DFT results

(110)-oriented zinc oxide surface in F-43m, 8.0 Å film by DFT (LDA) => CBM depth below vacuum 5.01 eV; vs experimental value: ZnO (wurtzite, P63mc): electron affinity 4.35 eV
(11-20)-oriented CHfNZr surface in R3m, 4.9 Å film by DFT-PBEsol => E_vac − E_F 3.46 eV
(110)-oriented CoO4Sb surface in Imma, 6.3 Å film by HSE03 => calculated lowest direct bandgap 2.771 eV
cesium silver chromium chloride Cs2AgCrCl6 in P-3m1 by DFT-PBE => a-axis lattice constant 7.378 Å, c 6.642 Å
Ga3PAs2 in Pmn21, (100) surface, 4.0 Å film by HSE06@PBE => CBM depth below vacuum 3.42 eV
chalcopyrite-type zinc tin antimonide by DFT-r2SCAN => calculated bandgap energy 0.24 eV; vs experimental value: band gap 0.4 eV (chalcopyrite)
(110)-oriented zincblende mercury selenide surface in F-43m, 8.9 Å film by DFT-PBE => ionisation energy 5.36 eV; vs experimental value: HgSe (F-43m): ionisation energy 5.8 eV (photoelectric threshold)
(100)-oriented rutile iridium oxide surface, 11.2 Å film by DFT-PBEsol => DOS near E_F (about ±0.2 eV) 0.794 states/eV per atom
3R-tungsten disulfide in R3m, chromium substitutional on tungsten (CrW), 1 in 16 by DFT-PBE (remark: doubtful: it includes the strain energy of another functional's geometry) => energy of substitution 0.73 eV
TiTaSi4 in Amm2, neutral Ta-on-Ti antisite, 30-atom cell by DFT-PBEsol => mean outward NN displacement Δr around the defect 0.031 Å, greatest distance moved by any host atom 0.041 Å
AlB2-type LuB2 in P6/mmm, (11-20) surface, 11.3 Å film by DFT-PBEsol => calculated bandgap energy 0.00 eV
inverse spinel magnesium orthotitanate in Imma, neutral antisite magnesium on the titanium sublattice (MgTi), 28-atom cell by DFT-PBEsol => calculated largest E_g near the Fermi energy 2.386 eV, calculated HOMO-LUMO gap 0.000 eV
Al2Ga2PAs2Sb in P2 by DFT-PBEsol => hole effective mass (harmonic mean over directions) 0.141 m_0, G_H 38.99 GPa, E_VRH 98.24 GPa, frequency of the highest optical mode at Γ in the computed cell 388.7 1/cm, Poisson's ratio (Voigt–Reuss–Hill average) 0.260, Vickers hardness predicted by an empirical model 5.888 GPa
CsRbSBr3I3 in R3m by PET-MAD-S 1.6 (machine-learned potential) => θ_D from the mean sound velocity 114.8 K
calcium digermanide in P-3m1, titanium substitutional on calcium (TiCa), 1 in 9 by DFT-PBEsol => calculated HOMO-LUMO gap 0.000 eV
InZnSiN3 in Cc by DFT-r2SCAN => hole effective mass (harmonic mean over directions) 0.813 m_0
Mn4Fe8CoNi3 intermetallic in I4mm by DFT-r2SCAN => DOS near E_F (about ±0.4 eV) 0.659 states/eV per atom, spin polarisation in the vicinity of the Fermi level -53.83 %, largest local magnetic moment (spin contribution) 3.439 μ_B, mixing energy relative to MnFe2Co and MnFe2Ni in the P4mm structure -3.589 meV atom⁻¹
(010)-oriented As2Ga4InP3 surface in Cm, 7.9 Å film by HSE06@PBE => calculated bandgap energy 1.80 eV
strontium lead fluoride SrPbF4 in R-3m, (11-20) face, 4.2 Å film by DFT-PBE => ionisation energy 6.75 eV
titanium chromium sulfide Ti3Cr3S in Cm, (010) face, 3.8 Å film by DFT (LDA) (remark: doubtful) => surface formation energy 2.42 J/m^2
tetragonal SiS2 in I-42d, (110) surface, 13.4 Å film by DFT-PBE => surface formation energy 0.56 J/m^2
BrINi in R3m by PBE+D3(BJ) => largest local magnetic moment (spin contribution) 1.257 μ_B
(110)-oriented L10-ordered GaMn surface, 11.3 Å film by DFT (LDA) => DOS near E_F (about ±0.2 eV) 0.641 states/eV per atom, spin polarisation in the vicinity of the Fermi level -1.10 %, largest local magnetic moment (spin contribution) 2.510 μ_B
gallium aluminum antimonide GaAlSb2 in Cm, (010) face, 8.8 Å film by HSE06@PBE => calculated bandgap energy 1.26 eV